Calculated properties

We ran DFT-r2SCAN on trigonal ordered Si₀.₅Ge₀.₂₅Sn₀.₂₅(112̄0) (#156) (6.1 Å film, hydrogen-capped) and found that its IP is 5.24 eV.
When a (112̄0)-oriented surface of trigonal Rb₂PdC₂ (rubidium palladium carbide) (#164) (10.7 Å film) is calculated with DFT-r2SCAN, the IP is 2.27 eV.
When a sheet of monoclinic PbSn₂O₃ (lead tin oxide) (#11) (2 layers) is calculated with r2SCAN+rVV10, the IP is 4.33 eV.
We ran DFT (LDA) on the (11-20) surface of Ga5N2P2As (R3m) (3.6 Å film) and found that its IP is 5.84 eV.
We ran DFT-r2SCAN on a (100)-oriented surface of tetragonal SrLaCuO₄ (strontium lanthanum copper oxide) (#107) (3.8 Å film) and found that its IP is 4.36 eV.
We ran HSE06@PBE on a sheet of 2H β-GaSe (4 layers) and found that its IP is 5.62 eV. In experiments on GaSe (phase not stated), the ionisation energy is 5.4 eV.
When a (100)-oriented surface of monoclinic Nb₂S₅ (niobium sulfide) (#5) (7.8 Å film) is calculated with DFT-r2SCAN, the IP is 6.62 eV.
When the (11-20) surface of Zn2SeTe (R3m) (4.1 Å film) is calculated with DFT-HSE06, the IP is 6.16 eV.